Co6BSn2 [Fm-3m, #225], (111) surface, 8.6 Å thick film | r2SCAN+rVV10 | highest spin magnetic moment among all atomic sites: 1.627 μ_B
K2CuCoH6, (11-20) film, about 11 Å thick (on the ordered crystal's own axes), with Br for the outermost H | PBEsol | thickness excluding van der Waals radii: 12.22 Å | first-neighbor distance from a substitutional site to the film's host atoms: 2.455 Å
InGaBi2 [C2/m], (110) surface, 4.3 Å film | HSE06 | average DOS within approximately ±0.2 eV of the Fermi level: 0.214 states/eV per atom
KSrSb [P63/mmc], (10-10) surface, 15.0 Å film | PBEsol | specific surface energy: 0.9 J m⁻²
Mg2CdO3 [Cmc21, #36] | GW (G0W0 from r2SCAN) | calculated E_gap: 3.0 eV
Ca3Cu4 [R-3], Fe substituting for Cu (site 1 of 3), 1 in 16 | WC (remark: doubtful: it includes the strain energy of another functional's geometry) | substitution energy: 1.4 eV
InVTiC [P63mc, #186], (10-10) surface, 13.2 Å thick film | PBEsol | workfunction: 3.8 eV
Fe6Co [R-3m], (0001) surface, 11.3 Å film | PBEsol+DMFT | highest long-lived on-site d-electron moment in the paramagnetic (PM) phase: 2.623 μ_B | largest instantaneous d-shell moment m_inst: 2.811 μ_B